Computed values

Co (cobalt metal) (No. 191), (0001) facet, 10.4 Å slab; DFT-HSE06 (remark: doubtful: the cells may be in different spin or electronic states, so their differences needn't come from the stated change); DOS within ~0.2 eV of EF 0.241 states/eV per atom; spin polarization ratio near the Fermi energy -13.78 %
Zr3Fe2Ir (No. 123), (110) facet, 6.8 Å slab; DFT-HSE06; DOS within ~0.2 eV of EF 0.416 states/eV per atom; spin polarization ratio near the Fermi energy -12.18 %; largest local spin magnetic moment μ_spin 2.915 μB
Pd3Se8 (No. 148), neutral H_i defect, calculated in a cell of 44 atoms; r2SCAN+rVV10; DOS within ~0.4 eV of EF 0.540 states/eV per atom
NiSe (nickel monoselenide) (No. 176), (0001) facet, 7.5 Å slab; GAM; E_vac − EF 4.59 eV
NiZnAs (P4/nmm), neutral Ni interstitial, 24-atom cell; r2SCAN+rVV10; DOS within ~0.4 eV of EF 0.437 states/eV per atom
Ba2Sr2Ca3 (No. 2); DFT-HSE06 (remark: doubtful: it includes the strain energy of another functional's geometry); formation energy per atom 0.04 eV per atom
Pt3In2 (No. 194), Pb_In defect (site 2 of 3), 1 out of 16; MVS; DOS within ~0.4 eV of EF 0.232 states/eV per atom
HfNb11 (No. 12), neutral V_Nb defect (site 5 of 5), calculated in a cell of 36 atoms; r2SCAN+SOC; DOS within ~0.4 eV of EF 1.326 states/eV per atom
PdSn (P63/mmc); PBEsol+DMFT; calculated E_gap 0.00 eV [expt.: PdSn (B31, Pnma): band gap 0 eV (a metal, no gap)]
CsKNaP (P-3m1), (10-10) surface, 4.5 Å film; PET-OMat-S (machine-learned potential); surface energy σ 0.21 J/m2
Cd5SSe2Te2 (Cm); mBEEF (remark: doubtful: it includes the strain energy of another functional's geometry); formation energy per atom -0.63 eV per atom
Ag4CuIn (No. 123), (110) facet, 4.2 Å slab; DFT-PBEsol; E_vac − EF 4.48 eV
TiCoPtAl (No. 160); r2SCAN-L; largest local spin magnetic moment μ_spin 1.473 μB
MnP-type palladium monosilicide (No. 62), Li_Pd defect, 1 out of 16; DFT-r2SCAN; substitution energy E_sub 1.18 eV
MgTi4N5 (No. 71), neutral Ti_Mg defect, calculated in a cell of 50 atoms; DFT-HSE06; DOS within ~0.4 eV of EF 0.251 states/eV per atom
ZrP2O6F2, 2D slab; DFT-HSE06; a 5.448 Å; height difference Δz between the highest and lowest atoms 6.265 Å
Y4Sb3Bi (No. 221); DFT-r2SCAN; formation energy per atom -1.34 eV per atom
PdAuAg, film, in (100) orientation,, thickness ≈ 9 Å, indices referred to the ordered cell; rev-vdW-DF2; E_vac − EF 5.25 eV
Pb4S3Se (P21/m); DFT-PBEsol; Voigt–Reuss–Hill shear modulus 32.15 GPa; Young's modulus (Voigt–Reuss–Hill average) 81.43 GPa; Poisson's ratio νH in the Hill approximation 0.267; vL (polycrystal) 3.577 km s⁻¹; transverse elastic wave velocity in the polycrystal 2.018 km s⁻¹
LaAg3Zn2 (No. 191), neutral V_Zn defect, calculated in a cell of 36 atoms; DFT (LDA); DOS within ~0.4 eV of EF 0.573 states/eV per atom
Ba2Cu6P3 (No. 189), (10-10) facet, 13.3 Å slab; r2SCAN+SOC; DOS within ~0.2 eV of EF 0.196 states/eV per atom
BaYIn2 (No. 123), (110) facet, 8.3 Å slab; DFT-PBEsol; calculated E_gap 0.00 eV
Y5Ge2O12 (No. 12), Se_O defect (site 3 of 4), 1 out of 24; DFT-PBEsol; a 12.33 Å; b lattice parameter 5.732 Å; cell length c 7.231 Å; relative change in mean atomic volume 2.723 %
Cd2HgSeTe2 (Cm), neutral Cd-on-Hg antisite, 36-atom cell, from the pure elements; DFT-HSE06 (remark: doubtful: it includes the strain energy of another functional's geometry); formation energy -0.71 eV
ordered Cd0.375Zn0.625S0.25Te0.75 (No. 8), neutral O_i defect, calculated in a cell of 32 atoms; MS-B86bl; calculated largest gap near EF 0.891 eV; calculated occupied-unoccupied gap 0.891 eV
Ta5W4Pt (No. 123), (101) facet, 12.7 Å slab; HSE12 (remark: doubtful: it includes the strain energy of another functional's geometry); surface energy σ 3.50 J/m2
PdFeOTe (No. 129); DFT-PBEsol; DOS within ~0.2 eV of EF 0.726 states/eV per atom; spin polarization ratio near the Fermi energy -35.17 %; Voigt–Reuss–Hill shear modulus 34.96 GPa; Young's modulus (Voigt–Reuss–Hill average) 95.03 GPa; elastic stiffness constant C11 248.1 GPa; elastic stiffness constant C12 159.8 GPa
ordered Cs0.5K0.5CdSb (No. 164); DFT-PBEsol; incompressibility 23 GPa
HfPt2S6 (R-3); vdW-DF3-opt1; calculated direct gap Eg,dir 1.298 eV
KAu3Sn3 (No. 59), (100) facet, 9.3 Å slab; vdW-DF-C09 (remark: doubtful: the k-mesh, or the interpolation on it, may be too coarse); DOS within ~0.2 eV of EF 0.306 states/eV per atom
RuPdAs (No. 216); DFT-HSE06; DOS within ~0.2 eV of EF 0.359 states/eV per atom; average electron speed at the Fermi level 7.979 10⁵ m/s
ZrCoC (No. 189), (10-10) facet, 10.3 Å slab; DFT-HSE06 (remark: doubtful: the cells may be in different spin or electronic states, so their differences needn't come from the stated change); DOS within ~0.2 eV of EF 0.106 states/eV per atom; spin polarization ratio near the Fermi energy 57.87 %; largest local spin magnetic moment μ_spin 1.806 μB